First-principles data

Crystal & Space group & Case & Method & Remark & Result \\
\hline
Ba$_2$SnF$_8$ & C2/m, no. 12 & - & HSE06+BSE & - & exciton binding energy (lowest direct state) 1.684 eV; energy of the first bright exciton 5.344 eV; index of refraction at 589 nm (excitons included) 1.533 \\
GaBP2 & R3m & +1% biaxial strain in the (10-10) plane & DFT (PBEsol) & - & V/N 15.9 A^3/atom \\
AgIrS$_2$ & R3m, no. 160 & - & DFT (PBEsol) & without LO-TO splitting & maximum zone-center phonon frequency (no LO-TO splitting) 342 1/cm \\
TiSiTa$_2$C$_4$ & P2/m, no. 10 & - & r2SCAN meta-GGA & - & theoretical density 9.847 g/cc; avg. NN distance r$_{NN}$ 2.131 Å; cell length a 5.340 Å; b lattice parameter 3.040 Å; length of lattice vector c 5.372 Å; interaxial angle β in the conventional cell 110.0 degrees \\